compound; system; method; remark; Ru 3d5/2 binding energy shift relative to the substrate peak [eV]; Ru 3d5/2 CLS in the initial-state approximation, relative to the substrate peak [eV]; core-hole screening contribution to the Ru 3d5/2 BE shift relative to the substrate signal [eV]
clean (110) surface of RuAl; "surface Ru atom (bonded to 6 Al and 4 Ru, and to S of the adsorbate; 0.1 Å above the adsorbate-free surface's top heavy atom; one of 2 alike) beside intact adsorbed EtSH, surface concentration Γ = 1.00 nm⁻²"; r²SCAN ΔSCF on r²SCAN+rVV10 geometries; "its lab check passed, but had no case like this; at best metastable, as a reacted form is lower"; 0.23; 0.30; -0.07